First-principles data

Crystal	Symmetry	Case	Method	Result
Sn₂Ge₂S₄Se₃Te	P3m1	periodic 2/2 multilayer	LDA	ΔHf -0.2 eV/atom
B₂S₂Te	-	2D slab	PBE+D3(BJ)	lattice parameter along the a axis 3.103 Å; average nearest-neighbour interatomic distance 2.050 Å; vertical distance between the top and bottom atoms 6.473 Å